With DFT-PBEsol, we obtain for Nb2MoIr (Fm-3m) an E_f of -0.28 eV/atom.
With r2SCAN+rVV10, we obtain for FeB-type TiSi (Pnma) (remark: doubtful: it includes the strain energy of another functional's geometry) an E_f of -0.81 eV/atom. Measurements on TiSi (Pnma) find a formation enthalpy of -164.6 kJ/mol, or -0.853 eV/atom (298 K).
With hybrid DFT (HSE06), we obtain for TiCu2P2 (P-3m1) (remark: doubtful: it includes the strain energy of another functional's geometry) an E_f of -0.58 eV/atom.
Calculations on GaTlSe2 (Pmn2_1) with DFT-PBEsol yield an E_f of -0.33 eV/atom.
With rev-vdW-DF2, we obtain for V2WB6 (P6/mmm) (remark: doubtful: it includes the strain energy of another functional's geometry) an E_f of -0.55 eV/atom.
Calculations on HfMg2GeSe6 (R3) with DFT (LDA) (remark: doubtful: it includes the strain energy of another functional's geometry) yield an E_f of -0.86 eV/atom.
With optPBE-vdW, we obtain for Sn3Ge2 (R3m) an E_f of 0.04 eV/atom.
With hybrid DFT (HSE06), we obtain for FeLa2Ba (R3m) an E_f of 0.56 eV/atom.
Calculations on TiSiO4 (Cmmm) with DFT (r2SCAN) yield an E_f of -3.08 eV/atom.
Calculations on ScInNa2S4 (P-3m1) with LAK yield an E_f of -1.59 eV/atom.
Calculations on Au2SiSb (R-3m) with r2SCAN+SOC (remark: doubtful: it includes the strain energy of another functional's geometry) yield an E_f of 0.08 eV/atom.
With r2SCAN+D3(BJ), we obtain for MoTiSSe3 (P3m1) an E_f of -1.02 eV/atom.
With DFT (r2SCAN), we obtain for Cs2PbCl2I2 (I4/mmm) an E_f of -1.74 eV/atom.
Calculations on AlGa3P2Sb2 (Cmm2) with SevenNet-0 (machine-learned potential) yield an E_f of -0.26 eV/atom.
Calculations on BiSr2I (R-3m) with DFT (r2SCAN) yield an E_f of -1.54 eV/atom.
With mBEEF, we obtain for WV2C3 (Amm2) (remark: doubtful: it includes the strain energy of another functional's geometry) an E_f of -0.08 eV/atom.